Computed values

C54 TiSi2(001) / fcc Rh(111) junction, listed from the bottom up, matched at 1:3 surface cells, strained by up to 1.3%, close-packed rows parallel, with a the shortest axis and c the longest by LAK + Landauer transport (remark: the same calculation in r2SCAN missed its lab check on sharp joins of pure metals; an idealized interface) -> resistance-area product 1.37 fΩ m², mean electron reflection coefficient for incidence from the bottom TiSi2 layer 27.4 %, R̄ (incident from top Rh) 82.0 %, areal Landauer conductance 0.4002 ×10¹⁵ S/m²
BaTiO3 in P4mm, tetragonal perovskite structure, in tension along [001], other stresses relaxed by r²SCAN (remark: in r2SCAN the structure is unstable, or nearly so, even before it's strained; the structure may change to another form before the highest stress) -> separation of the barium–oxygen neighbours most extended by the load at 55% applied tensile strain 3.282 Å, separation of the barium–oxygen neighbours most extended by the load at 57.5% applied tensile strain 3.400 Å
Cu (111), bare, reaction Ru(dmbd)(CO)3 → Ru(dmbd)(CO)2* + CO* (Ru(dmbd)(CO)3 = tricarbonyl(2,3-dimethylbutadiene)ruthenium) at a full inhibitor layer of pyridine (bound by pyridine → C5H4N* + ½ H2; 4.7 per nm²), less one molecule per cell,, 1.48 nm² periodic slab, gas held at 10 Pa by transition-state theory on rev-vdW-DF2//r2SCAN+rVV10 (remark: not checked against measurements; an unconfirmed saddle; the product can fall back, so it assumes a further step that takes 1 s; with estimated vibrations) -> base-10 logarithm of the per-site net rate in s⁻¹ at 150 °C, assuming no competing reactions -21.3, base-10 logarithm of the per-site net rate in s⁻¹ at 250 °C, assuming no competing reactions -17.9, base-10 logarithm of the per-site net rate in s⁻¹ at 350 °C, assuming no competing reactions -16.6
gas-phase reaction PH2(OMe) → PH + MeOH by transition-state theory on ωB97M-V//PBE0-D3(BJ) (remark: not checked against measurements; the products need a change of spin) -> log10(k∞/s⁻¹) at 200 °C -16.0, log10(k∞/s⁻¹) at 300 °C -10.8, log10(k∞/s⁻¹) at 400 °C -7.1
TiO2 (rutile), (101) film coherently strained to MoO2, space group P1, axes of the ideal rutile cell by DFT-LDA (remark: the same calculation in PBEsol on the r2SCAN+rVV10 structure missed its lab check) -> clamped-ion permittivity ε_∞,a 6.44, high-frequency dielectric constant along b 6.73, electronic (ion-clamped) permittivity along c 8.56
amorphous phase of In-Ga-Zn-O with 3:1:2 cation stoichiometry, H atom (of a hydroxyl; nearest O at 0.974 and 2.76 Å; its O has Ga at 1.94 Å (which has 4 O), Zn at 2.25 Å (4 O), In at 2.27 Å (5 O)) at interstitial H (charge -1; as a hydroxyl; nearest metals Ga at 2.5 Å, In at 2.8 Å, Zn at 2.8 Å, Zn at 3.2 Å and Ga at 3.3 Å) by HSE06 on r2SCAN geometries (remark: such values missed their lab check, which had only other elements; a learned potential made the glass; it may ionize in a larger cell; metals trap two of the electrons, and in HSE06 such forms are almost never as stable as charge +1) -> C_Q(²H) 0.280 MHz, quadrupole asymmetry parameter η 0.03
amorphous phase of In-Ga-Zn-O with 1:3:6 cation stoichiometry, Zn atom (bonded to 4 O; 3.82 Å from the defect) at an O vacancy holding one H (charge -1; as H on metal; the missing O was bonded to 1 Ga and 3 Zn; nearest metals Zn at 1.4 Å, Zn at 1.4 Å, Zn at 1.6 Å, Zn at 3.4 Å and Zn at 3.4 Å) by r²SCAN (remark: not checked against measurements; a learned potential made the glass; metals trap two of the electrons, and in HSE06 such forms are almost never as stable as charge +1; without the cell's charged background, about 0.2 eV higher per unit of positive charge; with the core hole its sign may differ) -> initial-state Zn 1s core-level shift (CLS) from the mean Zn binding energy in the defect-free film -0.08 eV, initial-state contribution to the Zn 1s binding energy shift, referenced to the same atom with no defect present -0.01 eV
amorphous InGaZnO4 of low density (5.24 g/cm³), O atom (bonded to 2 In and 1 Zn; 3.68 Å from the defect) at an O vacancy holding two H (charge 0; as two H on metals; the missing O was bonded to 2 Ga and 2 Zn; nearest metals Ga at 1.8 Å, Zn at 2.1 Å, Ga at 2.7 Å, Zn at 2.7 Å and Zn at 3.6 Å) by r²SCAN (remark: such values missed their lab check; a learned potential made the glass; includes a lasting rearrangement of the glass) -> ¹⁷O NMR quadrupolar coupling parameter C_Q 3.53 MHz, quadrupole asymmetry parameter η 0.48
reaction of adsorbed WF with adsorbed H to give adsorbed W and adsorbed HF on the (110) surface of tungsten by r2SCAN+rVV10//rev-vdW-DF2 (remark: the same calculation in rev-vdW-DF2 missed its lab check; probably too high; only an estimate, as no saddle converged) -> E_a relative to separately adsorbed reactants 2.65 eV
aqueous oxidation of the Si-C bond of Si(OH)3-CH2SiH3 (a cluster model of SiC or SiCO) by H2O2 with F⁻, 3 extra explicit H2O, preassociated etchant at 1 mol/L, multistep oxidation by r2SCAN-D4/SMD//B3LYP-D4 (remark: this method missed its lab check; the change with temperature is unreliable) -> log10 of the Eyring rate constant per bond (s⁻¹) at 80 °C and 1 M preassociated etchant -3.9
low quartz (SiO2), Sn–O complex (Sn_{Si}–O_{i}), charge +2, spin 1, about C1 symmetry, nucleus: O with 2 Si at 1.57 to 1.65 Å, 3.43 Å from the atom with the most spin by HSE -> principal component of A(¹⁷O) with the smallest absolute value -2.12 MHz, ¹⁷O A-tensor eigenvalue of intermediate magnitude -2.31 MHz, largest-magnitude principal value of the ¹⁷O hyperfine tensor -7.07 MHz, core-polarization contribution to the ¹⁷O isotropic hyperfine coupling constant 1.09 MHz
amorphous Ta2O5 with 4.7 OH per nm², reaction O-H* + Ru(tmm)(CO)3 → O-Ru(CO)3(tmm·H)* (Ru(tmm)(CO)3 = tricarbonyl(trimethylenemethane)ruthenium) at a full inhibitor layer of bis(dimethylamino)dimethylsilane (bound by SiMe2(NMe2)2 + H* → SiC4H12N* + C2H7N; 3.1 per nm²), less one molecule per cell,, 1.27 nm² cell by rev-vdW-DF2//r2SCAN+rVV10 (remark: not checked against measurements; one patch of a glass that a learned potential made; the slab has a lower form) -> reaction energy to the adsorbed products, relative to the separated reactants -0.02 eV
a bilayer of MoSSe (Se-Mo-S from the bottom) on WSe2 in AbA BaB stacking, sites lettered from the bottom, anions in capitals, strained to a common lattice by rev-vdW-DF2 (remark: not checked against measurements) -> electrostatic potential difference (vacuum above minus vacuum below) -775.5 mV, in-plane rigid-layer mode frequency 18.3 cm^-1, rigid-layer LBM frequency 30.6 cm^-1
Nb2CS2 in R-3m by r²SCAN (remark: without dispersion, so weakly bound layers or chains may lie too far apart) -> unit-cell parameter a referred to hexagonal axes 3.292 Å, cell dimension c referred to hexagonal axes 26.585 Å
gas-phase decomposition of the SnH3(NiPr2)⁻ anion to NiPr2⁻ and neutral SnH3 by ωB97M-V//ωB97X-D3(BJ) (remark: not checked against measurements; the ion is at best metastable) -> dissociation energy (T = 0 K) 1.48 eV
gaseous RuF, name: ruthenium monofluoride by CCSD(T)//ωB97X-D3(BJ) (remark: not checked against measurements; includes a large, rough spin-orbit shift) -> ionization energy without geometry relaxation 8.23 eV, first adiabatic ionization energy 8.14 eV, AEA 1.57 eV